DFT results

Task: estimate the r²SCAN+rVV10 result for a surface Mo atom (bonded to 10 Mo, and to Hf of the adsorbate; 0.1 Å below the adsorbate-free surface's top heavy atom) beside intact adsorbed HfF4 on adsorbate-free Mo(110) (coverage 0.89 per nm²).
Answer: shortest Mo–Mo bond 2.61 Å, longest Mo–Mo bond length 3.26 Å and Mo–Hf bond length to the adsorbate 2.80 Å